PBEsol predicts that a manganese dopant on a copper site in Cu2AgPSe4 (space group I-42m, tetragonal) (substituted fraction x = 1/8) has a net spin magnetic moment per cell of 4.074 Bohr magnetons and a maximum local spin moment of 3.620 Bohr magnetons.

SCAN+rVV10 predicts that the TiHfS4(100) surface (space group P21, monoclinic) (film thickness 17.4 Å) (remark: doubtful: it includes the strain energy of another functional's geometry) has a surface energy of 0.7 J m-2.

r2SCAN+rVV10 predicts that the Ni4CoFe5(101) surface (space group P4/m, tetragonal) (film thickness 8.9 Å) has a work function φ of 4.2 eV.

HISS gives a (100) film of MoTa4 (film thickness ~11 Å, {210}-oriented with respect to the parent cubic axes, Zr in place of the outermost Ta) a work function φ of 3.6 eV.

PBEsol gives BaSr3O3 (space group R3m) a hole eff. mass (directional harmonic avg.) of 1.101 m_e, an arithmetic mean of the Voigt and Reuss shear moduli of 12.98 GPa, a Young's modulus (Voigt–Reuss–Hill average) of 35.22 GPa, a maximum phonon frequency at Γ (simulation cell) of 355.1 cm-1, a ΔE_mix vs. P-43m Ba4O3 and P-43m Sr4O3 of 6.957 meV atom⁻¹ and a Poisson's ratio (Voigt–Reuss–Hill average) of 0.357.

r2SCAN gives a silicon dopant on a germanium site in Y2GeMoO8 (space group I-4, tetragonal) (substituted fraction x = 1/4) a length of lattice vector a of 5.078 Å, a lattice parameter c of 11.03 Å, an avg. dopant–NN distance (4 neighbors) of 1.667 Å and a volumetric strain based on volume per atom of -0.685 %.

LDA gives a sheet of V2CS2 (space group P-3m1, trigonal) (1-layer) a work function φ of 5.7 eV.

PBEsol gives CdK2Cs2As2 (space group R-3m, rhombohedral) a bulk elastic modulus of 14 GPa.

PBEsol gives the (100) surface of Sc5Co (space group C2/m) (20.3 Å film) an average DOS within approximately ±0.2 eV of the Fermi level of 1.389 states/eV per atom.

HISS gives a (100) film of Al2Cu4Ag (roughly 8 angstroms thick, using the ordered phase's crystallographic axes, outermost silver atoms replaced by nickel) a calculated band gap of 0.0 eV.

PET-OMat-S (machine-learned potential) gives a copper dopant on a cobalt site in ZnCoY2 (space group Fm-3m, cubic) (substituted fraction x = 1/8) a substitution energy E_sub of -0.3 eV.

r2SCAN predicts that substitutional tellurium in 2H-elemental silicon (substituted fraction x = 1/72) has a length of lattice vector a of 3.855 Å, a lattice parameter c of 6.321 Å, an avg. dopant–NN distance (4 neighbors) of 2.641 Å and a volumetric strain based on volume per atom of 0.775 %.

MS0 gives Be substituting for Sn in ilmenite-type ZnSnO3 (space group R-3) (1 in 8) a net spin magnetic moment per cell of 2 Bohr magnetons and a maximum local spin moment of 0.335 Bohr magnetons.

MS0 gives a sheet of ThNAt (space group P4/nmm) (1 layer) a CBM depth below vacuum of 2.8 eV.

r2SCAN-L gives a lanthanum dopant on a calcium site (next to 4 Au and 3 Pt) in AuPtCa2 (space group Amm2, orthorhombic) (substituted fraction x = 1/12) (remark: doubtful: it includes the strain energy of another functional's geometry) a substitution energy E_sub of -0.3 eV.

HSE06 predicts that Au substituting for Ti in L12 TiPt3 (space group Pm-3m) (25% Au) has an average DOS within approximately ±0.4 eV of the Fermi level of 0.477 states/eV per atom.

PBEsol gives a neutral Pt vacancy (9-fold site) in ThPtAl (space group P31m) (54-atom cell, from the pure elements) an E_f of 3.4 eV.

PET-MAD-S 1.6 (machine-learned potential) gives an antimony dopant on a germanium site (next to 4 Si) in SiGe (space group P-4m2, tetragonal) (substituted fraction x = 1/32) a substitution energy E_sub of 0.7 eV.

r2SCAN gives Cr2LuLaCSi2 (space group Cmcm, orthorhombic) a ΔE_f of -0.4 eV atom⁻¹.

OFR2 gives Co4Hf3Si4 (space group Immm, orthorhombic) a calculated band gap of 0.0 eV.

HSE06 gives the Al2CoHf(001) surface (space group Cmcm, orthorhombic) (film thickness 13.2 Å) a calculated band gap of 0.0 eV.

PET-OMAD-S+D3(BJ) (machine-learned potential) gives BiI2Br (space group P1) a volume of 36 Å³ per atom.

optB88-vdW gives the TiHf5N5(100) surface (space group C2/m, monoclinic) (film thickness 4.7 Å) an average DOS within approximately ±0.2 eV of the Fermi level of 0.664 states/eV per atom.

PBEsol predicts that the Ti3Hf2Ge4(010) surface (space group P21/c, monoclinic) (film thickness 13.7 Å) has a calculated band gap of 0.0 eV.

HSE06 gives the Al3Ni2Nb(110) surface (space group P4/mmm, tetragonal) (film thickness 4.0 Å) an average DOS within approximately ±0.2 eV of the Fermi level of 0.306 states/eV per atom.

HSE12 predicts that LiSrBi (space group P4/nmm) has a bulk elastic modulus of 32 GPa.

r2SCAN gives Sc4AsTeSe3 (space group Cm, monoclinic) a S-wave velocity of the polycrystalline material of 2.983 km s⁻¹ and a Debye temperature Θ_D from the average sound velocity of 342.7 K.

HSE06 gives a lead dopant on a calcium site (4-fold site) in Sn3Ca5H (space group Fmmm, orthorhombic) (substituted fraction x = 1/20) an average DOS within approximately ±0.4 eV of the Fermi level of 0.315 states/eV per atom.

LDA predicts that the (010) surface of WMo2Ge6 (space group Immm) (16.4 Å film) has a calculated band gap of 0.0 eV.

PBEsol gives a neutral Zr-on-Y antisite in Mg6Y2Zr (space group P6/mmm) (27-atom cell) a mean radial shift ⟨Δr⟩ of the defect's first neighbours (negative if inward) of -0.044 Å and a maximum host-atom displacement of 0.112 Å.

mBEEF predicts that Al2Hf5CaN2 (space group P-1, triclinic) (distant pair) (remark: doubtful: it includes the strain energy of another functional's geometry) has a defect–defect interaction energy (negative if attractive) of 0.131 eV.

PBEsol predicts that Zn2Cd3SeTe4 (space group I-4m2, tetragonal) has a CBM effective mass of 0.06 m_e.